{"compound": "rock-salt SrTe", "system": "ε_biax = +2.4% in the (111) plane", "method": "DFT-LDA", "total energy per atom referenced to zero strain [meV per atom]": 6.462, "avg. in-plane stress (+ = tension) [GPa]": 1.370}
{"compound": "wurtzite SiC", "system": "+1.6% biaxial strain in (0001), no Poisson relaxation", "method": "PET-OMat-S (machine-learned potential)", "total energy per atom referenced to zero strain [meV per atom]": 9.523, "avg. in-plane stress (+ = tension) [GPa]": 8.773}
{"compound": "wurtzite ZnS", "system": "ε_biax = +0.8% in the (0001) plane", "method": "DFT (PBEsol)", "total energy per atom referenced to zero strain [meV per atom]": 0.899, "avg. in-plane stress (+ = tension) [GPa]": 1.236}
{"compound": "cubic BN", "space_group": "F-43m", "system": "ε_biax = +1% in the (001) plane", "method": "non-SCC DFTB (tight binding)", "total energy per atom referenced to zero strain [meV per atom]": 2.684, "avg. in-plane stress (+ = tension) [GPa]": 6.632}
{"compound": "cubic HfPtSi", "space_group": "F-43m", "system": "ε_biax = -0.75% in the (111) plane", "method": "vdW-DF-cx", "total energy per atom referenced to zero strain [meV per atom]": 2.077, "avg. in-plane stress (+ = tension) [GPa]": -2.405}
{"compound": "zinc-blende GaAs", "space_group": "F-43m", "system": "-3% biaxial strain in the (111) plane", "method": "PET-OMat-S (machine-learned potential)", "total energy per atom referenced to zero strain [meV per atom]": 19.70, "avg. in-plane stress (+ = tension) [GPa]": -4.657}
{"compound": "zinc-blende ZnSe", "system": "+3% biaxial strain in (110), no Poisson relaxation", "method": "PET-MAD-S 1.6 (machine-learned potential)", "total energy per atom referenced to zero strain [meV per atom]": 17.42, "avg. in-plane stress (+ = tension) [GPa]": 3.824}
{"compound": "half-Heusler ScNiSb", "space_group": "F-43m", "system": "uniaxial strain ∥ [001]: +2.4%", "method": "WC", "total energy per atom referenced to zero strain [meV per atom]": 5.517, "applied uniaxial stress (σ > 0 for tension) [GPa]": 4.202}
{"compound": "hexagonal diamond Si", "system": "shear strain of +2.25% between the [1-100] and [11-20] directions", "method": "modified Tersoff (force field)", "total energy per atom referenced to zero strain [meV per atom]": 2.060, "shear stress [GPa]": 1.456}
{"compound": "hexagonal ScAuGe", "space_group": "P63mc", "system": "-4.5% biaxial strain in (0001), no Poisson relaxation", "method": "DFT (PBEsol)", "total energy per atom referenced to zero strain [meV per atom]": 86.23, "avg. in-plane stress (+ = tension) [GPa]": -18.95}
{"compound": "V", "space_group": "Im-3m", "system": "-1% biaxial strain in the (001) plane", "method": "PET-MAD-S 1.6 (machine-learned potential)", "total energy per atom referenced to zero strain [meV per atom]": 1.545, "avg. in-plane stress (+ = tension) [GPa]": -1.827}
{"compound": "zinc-blende BP", "space_group": "F-43m", "system": "uniaxial strain ∥ [111]: -1%", "method": "DFT-LDA", "total energy per atom referenced to zero strain [meV per atom]": 1.572, "applied uniaxial stress (σ > 0 for tension) [GPa]": -4.320}
{"compound": "zinc-blende CdTe", "system": "+3% biaxial strain in (001), no Poisson relaxation", "method": "DFT (r2SCAN)", "total energy per atom referenced to zero strain [meV per atom]": 14.76, "avg. in-plane stress (+ = tension) [GPa]": 2.275}
{"compound": "HP3-SiS2", "system": "-4.5% biaxial strain in (001), no Poisson relaxation", "method": "PET-OMat-S (machine-learned potential)", "total energy per atom referenced to zero strain [meV per atom]": 15.57, "avg. in-plane stress (+ = tension) [GPa]": -2.629}
{"compound": "trigonal ordered ZnS0.5Te0.5", "space_group": "P3m1", "system": "ε_biax = -3% in the (0001) plane", "method": "DFT (PBE)", "total energy per atom referenced to zero strain [meV per atom]": 17.19, "avg. in-plane stress (+ = tension) [GPa]": -3.656}
{"compound": "tetragonal ordered Sc0.5Al0.5N", "space_group": "P-4m2", "system": "ε_biax = +2% in the (001) plane", "method": "PET-OMAD-S (machine-learned potential)", "total energy per atom referenced to zero strain [meV per atom]": 5.190, "avg. in-plane stress (+ = tension) [GPa]": 3.306}